Simulation summary

We ran r2SCAN on a vanadium atom occupying a Ru lattice site in WC-type ruthenium monoboride (on 1 of 18 sublattice sites) and found that its substitution energy is 0.77 eV. When V substituting for Nb (site 2 of 2) in Ta2Nb2TiC5 in R3m (1 in 8) is calculated with r²SCAN+SOC (remark: doubtful: it includes the strain energy of another functional's geometry), the substitution energy is 0.59 eV. We ran r2SCAN on the $\mathrm{As_{P}}$ defect in a sheet of GeP (germanium phosphide) (on 1 of 18 sublattice sites) and found that its substitution energy is -0.04 eV. We ran r²SCAN-L on F<sub>O</sub> (3-fold site) in Al1 Ge1 La1 O5 in No. 15 (1 out of 20) (remark: doubtful: it includes the strain energy of another functional's geometry) and found that its substitution energy is 1.23 eV. We ran r2SCAN on the $\mathrm{W_{Ti}}$ defect in cubic H$_4$Ti$_2$Zr in Fd-3m, cubic (on 1 of 16 sublattice sites) (remark: doubtful) and found that its substitution energy is 1.34 eV. We ran PBEsol on the $\mathrm{Pb_{Bi}}$ defect in rhombohedral Bi$_6$In$_8$Mg in R-3, rhombohedral (on 1 of 12 sublattice sites) and found that its substitution energy is 0.17 eV. We ran PBEsol on the $\mathrm{In_{Cu}}$ defect in cubic Cu$_3$O$_4$Sr in Pm-3n, cubic (on 1 of 12 sublattice sites) and found that its substitution energy is -1.23 eV. We ran PBEsol on Se substituting for Al in YAlO3 in Pnma (1 in 8) and found that its substitution energy is 9.90 eV. When the $\mathrm{S_{O}}$ defect (5-fold site) in trigonal Ba$_4$Ir$_2$O$_9$ in P-3m1, trigonal (on 1 of 18 sublattice sites) is calculated with MACE-MPA-0 (machine-learned potential), the substitution energy is 1.50 eV. We ran HSE06 on the $\mathrm{As_{Se}}$ defect (site 1 of 3) in monoclinic Pb$_4$S$_4$Se$_3$Sn$_3$ in Cm, monoclinic (on 1 of 9 sublattice sites) (remark: doubtful: it includes the strain energy of another functional's geometry) and found that its substitution energy is 1.08 eV. When the $\mathrm{Bi_{As}}$ defect in orthorhombic AsCo$_4$Sb$_3$ in Pmm2, orthorhombic (on 1 of 4 sublattice sites) is calculated with r²SCAN+SOC (remark: doubtful: it includes the strain energy of another functional's geometry), the substitution energy is 1.08 eV. When the $\mathrm{Ru_{Ir}}$ defect (site 1 of 2) in orthorhombic Co$_3$Ir$_3$NbW in Amm2, orthorhombic (on 1 of 12 sublattice sites) is calculated with PBEsol, the substitution energy is 0.44 eV. We ran PBEsol on Na substituting for Mn (next to 4 Co and 4 Mn) in Mn2CoAl in F-43m (1 in 16) (remark: doubtful: the cells may be in different spin or electronic states, so their differences needn't come from the stated change) and found that its substitution energy is 5.70 eV. When the $\mathrm{Nb_{Hg}}$ defect in cinnabar-type mercuric selenide in P3$_2$21, trigonal (on 1 of 12 sublattice sites) is calculated with r²SCAN+D3(BJ) (remark: doubtful: it includes the strain energy of another functional's geometry), the substitution energy is 0.66 eV. When the $\mathrm{Mn_{Co}}$ defect in B2 cobalt monosilicide (on 1 of 16 sublattice sites) is calculated with MACE-MPA-0 (machine-learned potential), the substitution energy is -0.56 eV. When the $\mathrm{As_{Ge}}$ defect in cubic GePtSn in F-43m, cubic (on 1 of 8 sublattice sites) is calculated with HSE06, the substitution energy is 0.36 eV. We ran r2SCAN on the $\mathrm{Cr_{Re}}$ defect in rhombohedral Li$_2$O$_3$Re in R-3c, rhombohedral (on 1 of 8 sublattice sites) and found that its substitution energy is -3.45 eV. When the $\mathrm{Pd_{Au}}$ defect (site 2 of 3) in orthorhombic AlAu$_4$Ga$_3$La$_2$ in C222, orthorhombic (on 1 of 12 sublattice sites) is calculated with vdW-DF-cx (remark: doubtful: it includes the strain energy of another functional's geometry), the substitution energy is -0.31 eV. We ran r²SCAN+rVV10 on Zn substituting for Co (5-fold site) in YCo2Ge2 in Cmme (1 in 12) and found that its substitution energy is 0.05 eV. We ran r2SCAN on Au substituting for Ir in V6IrNi in Pm-3 (1 in 4) and found that its substitution energy is 2.05 eV. We ran optPBE-vdW on Sn substituting for Mg in Mg6Si2N in Fm-3m (1 in 48) (remark: doubtful: it includes the strain energy of another functional's geometry) and found that its substitution energy is 1.13 eV. When the $\mathrm{N_{S}}$ defect in 1T-tin(IV) sulfide (on 1 of 18 sublattice sites) is calculated with r²SCAN+D3(BJ) (remark: doubtful), the substitution energy is 2.83 eV. When the $\mathrm{Cu_{Co}}$ defect in A15 CoV$_3$ (on 1 of 8 sublattice sites) is calculated with LDA (remark: doubtful: it includes the strain energy of another functional's geometry), the substitution energy is 1.16 eV. We ran LDA on the $\mathrm{Pd_{Pt}}$ defect in rhombohedral Ca$_2$Pt$_3$Sn in R-3m, rhombohedral (on 1 of 12 sublattice sites) (remark: doubtful: it includes the strain energy of another functional's geometry) and found that its substitution energy is 0.20 eV.